With GGA-PBEsol, we obtain for trigonal NiAuSn2 [No. 164] a density of states within about 0.2 eV of the Fermi level of 0.480 states/eV per atom and a mean Fermi velocity of 7.022 10⁵ m/s.
Calculations on the (10-10) surface of hexagonal diamond Si [P63/mmc] (16.7 Å film, hydrogen-capped) with GGA-PBE yield an ionization energy of 4.49 eV.
With GGA-PBE, we obtain for neutral N(As) in trigonal Ga3AlN3As [No. 156] (32-atom cell) a mean outward shift of the defect site's first shell of neighbours of -0.152 Å and a largest shift of a host atom of 0.189 Å.
With GGA-PBEsol, we obtain for Pd3PtGeSi3 [Pm] a mean distance from Pt to its 10 nearest neighbours of 2.661 Å and a mean distance from Pd to its 10 nearest neighbours of 2.674 Å.
With GGA-PBE, we obtain for a (10-10)-oriented surface of δ-AuSn (7.6 Å film) (remark: doubtful) a density of states within about 0.2 eV of the Fermi level of 0.602 states/eV per atom.
Calculations on a (010)-oriented surface of orthorhombic CoAuSi2 [No. 26] (6.0 Å film) with GGA-PBE yield a mean distance to the nearest neighbour of 2.330 Å, a distance between the film's outermost nuclei of 4.727 Å and a shortest distance between two atoms of 2.261 Å.
With GGA-PBEsol, we obtain for orthorhombic Ta3W4Mo [No. 25] a lattice constant a of 5.109 Å, a lattice constant b of 5.130 Å and a lattice constant c of 5.073 Å.
With GGA-PBE, we obtain for a (010)-oriented surface of monoclinic Si3GeC2 [No. 9] (15.2 Å film) (remark: doubtful: it includes the strain energy of another functional's geometry) a surface energy of 1.26 J/m².